Calculated properties

cubic MgHfZn2 in Fm-3m, (1 1 0) face, 6.9 Å thick
functional: PET-OMat-S (machine-learned potential)
surface formation energy: 1.10 J m⁻²

Hg2SiS4 in I-42m, (100) surface, 8.7 Å film
functional: HSE06
computed lowest direct band-gap energy E_dir: 3.144 eV

Li2TlCl3, (010) film, about 8 Å thick (on the ordered crystal's own axes)
functional: HISS+SOC
valence band maximum below the vacuum level: 7.19 eV

orthorhombic Sn6SiGe3 in Imm2
functional: N12
density of states within about 0.4 eV of the Fermi energy: 0.101 states/eV per atom

tetragonal CaMg4Ag2 in P42/mnm, (0 0 1) face, 6.8 Å thick
functional: HSE06
remark: doubtful: it includes the strain energy of another functional's geometry
surface formation energy: 0.81 J m⁻²

hexagonal Mg6PtGa2 in P-62m
functional: r2SCAN
remark: doubtful
density of states within about 0.2 eV of the Fermi energy: 0.321 states/eV per atom

trigonal PdNi5 in P-3m1, (10-10) face, 11.0 Å thick
functional: HSE06
net magnetization: 0.78 μ_B/atom

Nb4Co3Rh in Fmm2
functional: r2SCAN
atomic volume: 14.4 Å3/atom

triclinic PtNi2Te3Se2S in P1
functional: rev-vdW-DF2
density of states within about 0.4 eV of the Fermi energy: 0.476 states/eV per atom
E_mix (ref. PtNi2Te3Se3 and PtNi2Te3S3, both R3): 2.005 meV atom⁻¹

tetragonal Co3Pt in I4/mmm, (1 0 0) face, 5.4 Å thick
functional: r2SCAN
remark: doubtful: it includes the strain energy of another functional's geometry
surface formation energy: 2.22 J m⁻²

tetragonal Ti3Cu in P4/mmm
functional: r2SCAN
lattice parameter a: 2.887 angstrom
c lattice constant: 7.530 angstrom
measured: a = 4.127, c = 3.588 Å (tetragonal)

monoclinic Ti2TaSiGe5 in C2
functional: PET-OMAD-S (machine-learned potential)
formation energy per atom: -0.48 eV per atom

ScHfIr2 in P4/mmm, Ti substituting for Sc, 1 in 8
functional: r²SCAN-L
density of states within about 0.4 eV of the Fermi energy: 0.621 states/eV per atom

Cd5S2SeTe2 in Cm
functional: r²SCAN+SOC
computed lowest direct band-gap energy E_dir: 0.784 eV

monoclinic MgZn4 in C2/m, neutral missing zinc atom (V_Zn), 30-atom supercell, Zn-rich conditions
functional: r2SCAN
remark: doubtful
E_f: 0.39 eV

trigonal Hf2STe3 in P-3m1
functional: r²SCAN+D3(BJ)
volumetric mass density: 7.347 g/cm^3
average nearest-neighbour interatomic distance: 2.740 angstrom
lattice parameter a: 7.726 angstrom
c lattice constant: 6.749 angstrom
average bond length from S to its 3 closest atoms: 2.565 angstrom

delafossite PtCoO2, indium replacing cobalt (In_Co), 1 out of 7
functional: r2SCAN
substitutional energy: 0.78 eV

CaSn3S4 in Cmmm, Br substituting for S (next to 2 Ca and 4 Sn), 1 in 16
functional: HSE06
remark: doubtful: it includes the strain energy of another functional's geometry
substitutional energy: 0.61 eV

tetragonal Mg4Au3Ga in P4/mmm
functional: r²SCAN+SOC
density of states within about 0.4 eV of the Fermi energy: 0.287 states/eV per atom

monoclinic Zn5Cd3Hg2Se2Te8 in Pm
functional: PET-OMat-S (machine-learned potential)
atomic volume: 31.7 Å3/atom

monoclinic Mg2LaCo9 in C2/m, neutral missing cobalt atom (V_Co) (12-fold site), 36-atom simulation cell, with respect to the elemental phases
functional: PBEsol
E_f: 0.27 eV

rhombohedral Ti2NbMoC4 in R-3m, (11-20) face, 7.7 Å thick
functional: LDA
density of states within about 0.2 eV of the Fermi energy: 0.439 states/eV per atom

RaCd2P2 in I4/mmm, neutral Cd vacancy, 25-atom cell
functional: r2SCAN
mean outward relaxation of the nearest neighbours around the defect: -0.093 angstrom
maximum displacement of a host atom from its unrelaxed position: 0.287 angstrom

hexagonal Pb7F12Cl2 in P-6, neutral missing fluorine atom (V_F) (7-fold site), 42 atoms/cell
functional: HSE06
remark: doubtful: the result may have an error that comes from the set-up or the analysis
mean outward relaxation of the nearest neighbours around the defect: -0.019 angstrom

monoclinic In2Ga2P3As in Cm, (0 1 0) face, 4.0 Å thick
functional: PBEsol
electron affinity χ: 3.79 eV

tetragonal Rb2PdH4 in I4/mmm, (1 0 0) face, 6.0 Å thick
functional: HSE06
electron affinity χ: 1.25 eV

hexagonal FeCoSi in P-62m, (10-10) face, 15.2 Å thick
functional: r2SCAN
net magnetization: 1.13 μ_B/atom

orthorhombic HfSnO4 in Pmmm, bismuth replacing hafnium (Bi_Hf) (site 2 of 2), 1 out of 4
functional: r²SCANh
computed HOMO-LUMO gap: 0.000 eV

orthorhombic Nb2Sn3 in Cmce, (1 1 0) face, 11.2 Å thick
functional: rev-vdW-DF2
density of states within about 0.2 eV of the Fermi energy: 0.567 states/eV per atom

cubic CaMgAl4 in F-43m, neutral missing aluminum atom (V_Al), 48 atoms/cell
functional: SOGGA
density of states within about 0.4 eV of the Fermi energy: 0.517 states/eV per atom

Cs3BP2 in C2/c
functional: r2SCAN
closest atom–atom distance: 1.769 angstrom

tetragonal ScNb2Si2 in P4/mbm, (1 0 0) face, 10.3 Å thick
functional: r²SCAN+D3(BJ)-ATM
density of states within about 0.2 eV of the Fermi energy: 0.754 states/eV per atom